First-principles data

Within binary-encounter-Bethe (BEB) theory on G0W0 levels//ωB97X-D3(BJ), gaseous H2Se (name: hydrogen selenide) (remark: this method missed its lab check) is found to have a peak total electron-impact ionization cross section of 5.34 Å². the initial complex formed between WO(NH2)3Cl and NH3 in the gas phase before protolytic cleavage to WO(NH2)4 and HCl (multiplicity = 1) was studied in ωB97X-D3(BJ), where its W-Cl distance (bond that the reaction breaks) equals 2.51 Å, its W-Cl Mayer bond order (bond that the reaction breaks) equals 0.73, its H-N distance (bond that the reaction breaks) equals 1.01 Å, its H-N Mayer bond order (bond that the reaction breaks) equals 0.97, its W-N distance (bond that the reaction forms) equals 2.34 Å and its W-N Mayer bond order (bond that the reaction forms) equals 0.38. Within optB88-vdW//rev-vdW-DF2, the surface reaction Al(CH3CH(CH2)CH3)(C5H5)(ad) → Al(C5H5)(ad) + CH3CH(CH2)CH3(ad) on Al-terminated Al3Ti (110) (remark: the same calculation in rev-vdW-DF2 missed its lab check; no saddle, as the path falls straight to the products) is found to have an energy of the proposed path's top above the adsorbed reactant of 0.20 eV. The reaction O(g) → O(surface) on 4H-SiC(000-1), with one H on each top C atom, after adsorbing 24.4 O per nm² (0.98 nm² cell) was studied in HSE06//r2SCAN+rVV10 (remark: r2SCAN+rVV10 missed its lab check on metals; a rebuilt layer, which a real surface needn't reach; on the hexagonally stacked one of this polytype's two terraces), where its mean reaction energy (from zero up to this coverage) equals -5.73 eV. Within HSE06 (partly with r2SCAN force constants) + T-matrix and Boltzmann transport, P_Se in zinc selenide (ZnSe) (1E20 defects/cc, defect charge -1, free-carrier scattering off) (remark: the same calculation in r2SCAN missed its lab check on dopants that give free carriers; the defect's scattering is probably a little low) is found to have a reduction of the lattice thermal conductivity at 300 K of 11 % and an added thermal resistivity at 300 K of 7.3 m K/kW. interstitial O near the interface of HfO2/SiO2 on Si0.5Ge0.5(001) strained to Si (0.1 Å into the amorphous SiO2 from interface 1, the upper (001) face of Si0.5Ge0.5 against SiO2, bonded to 2 Si at charge 0, bonded to 2 Si at charge -2) was studied in hybrid DFT (HSE06) (remark: one site in one model; the defect moves or rebonds away from this site), where its net spin moment (charge state -1) equals 1 μB, its length of the O atom's shortest bond, to Si (charge state -1) equals 1.627 Å, its intrinsic atomic orbital (IAO) charge of the O atom (charge state -1) equals -0.90 e and its largest Hirshfeld spin of one atom, on Ge (charge state -1) equals 0.20 μB. the HF/HCl-driven aqueous cleavage of the Si-O bond in the SiO_xN_y model cluster Si(NH2)3-OSiH3 (3 additional explicit water molecules, 1 M preassociated etchant, associative pathway) was studied in LC-ωPBE-D3(BJ)/SMD//B3LYP-D4 (remark: this method missed its lab check; probably overstates the barrier, as another protonated group would leave first), where its Gibbs energy barrier at 25 °C (largest rise from the reactants or any minimum reached first, even off the path) equals 103.3 kJ/mol and its log10 of the Eyring rate per bond in s⁻¹ (25 °C, 1 mol/L of preassociated etchant) equals -5.3. Within harmonic transition-state theory on rev-vdW-DF2, HCOOH* decomposition to CHOH* and O* on the (110) face of molybdenum carrying 2.3 acetylacetonate groups per square nanometer (1.75 nm² cell, acac: acetylacetonate) (remark: this method missed its lab check on clean surfaces' barriers; the layer has a lower arrangement that the search missed; any barrier to entering the layer is left out) is found to have a log10 of the reaction probability per collision from the gas (300 °C, if the layer doesn't block it) of 0.0. Within hybrid DFT (HSE06), the O2 interstitial in amorphous In2O3 (remark: a learned potential made the glass; not checked against measurements; it may sooner change its charge at most sites; a lower hop is often missed; one hop doesn't show how mobile it is; the sites that gave a value needn't be typical) is found to have a standard deviation over sites beside voids of the lowest single-hop barrier (charge 0, O2 moves to another place) of 1.14 eV. The reaction O-SiMe3* + [AlMe2(OiPr)]2 → O-Al2Me3(OiPr)2* + SiMe4 (inhibitor's displacement; following O-H* + SiMe3(NMe2) → O-SiMe3* + HNMe2; the grafted Si is bonded to one O of the surface) on α-Al2O3(0001), hydroxylated, 15.3 bridging OH groups/nm² (1.37 nm² simulation cell) was studied in transition-state theory on HSE06-D3(BJ)//r2SCAN+rVV10 (remark: not checked against measurements), where its log10 of the rate constant of crossing the barrier in s⁻¹ (from the adsorbed state, 100 °C) equals -40.5, its log10 of the rate constant of crossing the barrier in s⁻¹ (from the adsorbed state, 200 °C) equals -29.3, its log10 of the rate constant of crossing the barrier in s⁻¹ (from the adsorbed state, 300 °C) equals -22.0 and its log10 of the rate constant of crossing the barrier in s⁻¹ (from the adsorbed state, 400 °C) equals -16.9. Within ωB97M-V/C-PCM//B3LYP-D4, the aqueous cleavage of the Si-O bond of SiH2(SiH3)-OH (a cluster model of silicon) by F⁻ (3 additional explicit water molecules, 1 M etchant, associative mechanism) (remark: this method missed its lab check; no saddle was found, so a constrained structure stands in for it; in ωB97M-V/SMD it lies below a neighboring minimum, so is no barrier from that side) is found to have a Gibbs energy of the second transition state relative to the separated reactants (Si-O breaks and H transfer, 25 °C) of 84.1 kJ/mol. Within PBEsol ΔSCF on r2SCAN+rVV10 geometries, a Ru atom (bonded to 7 C, and to O of the surface) of intact adsorbed Ru(EtCp)2 on bare monoclinic HfO2(001) (coverage 0.95 per nm²) (remark: not checked against measurements; the surface is metastable, as it has a lower form; partly dissociated, with a bond stretched by over 18%; a bond of the surface opens; less sure for a transition metal in a compound) is found to have a core-level Ru 3d5/2 binding-energy shift (relative to Ru bonded to 10 C in gaseous Ru(EtCp)2) of 0.45 eV. Within DFT (r2SCAN), a single CuInP2S6-type layer of AgBiP2S6 (dipole-up state, relaxation started from a polar geometry) (remark: not checked against measurements; it has no polar well) is found to have a computed band gap of 2.24 eV. Within r2SCAN ΔSCF, an O atom (neighbours Ga at 1.79 Å (which has 3 O), Ga at 1.87 Å (4 O), Zn at 2.01 Å (4 O); 3.62 Å from the defect) at an O vacancy (charge +2; the missing O was bonded to 1 In, 1 Ga and 1 Zn; nearest metals In at 2.1 Å, Zn at 2.3 Å, Ga at 2.6 Å, Ga at 3.7 Å and Ga at 3.9 Å) in amorphous 1:2:1 indium-gallium-zinc oxide (remark: not checked against measurements; a learned potential made the glass; without the cell's charged background, about 0.2 eV higher per unit of positive charge) is found to have a core-level O 1s binding-energy shift (relative to its element's mean in the defect-free film) of 0.68 eV. Within HSE06 on r2SCAN geometries, an In atom (bonded to 6 O; to 5 O without the defect; 3.49 Å from the defect) at interstitial H (charge -1; as a hydroxyl; nearest metals Zn at 2.3 Å, Zn at 2.5 Å, Zn at 2.5 Å, Zn at 2.6 Å and Zn at 2.9 Å) in amorphous 1:1:4 indium-gallium-zinc oxide (remark: such values missed their lab check, which had only other elements; a learned potential made the glass; metals trap two of the electrons, and in HSE06 such forms are almost never as stable as charge +1; includes a lasting rearrangement of the glass) is found to have a quadrupole coupling C_Q of ¹¹⁵In of 84 MHz. Within r2SCAN ΔSCF on r2SCAN+rVV10 geometries, an O atom (bonded to H and C, and to Ta of the surface) of intact adsorbed acetylacetone (enol) on pristine tantalum (110) substrate (surface coverage 0.81 nm⁻²) (remark: its lab check passed, but had no case like this) is found to have a core-level O 1s binding energy (from the Fermi level, calibrated to one measured line) of 533.63 eV.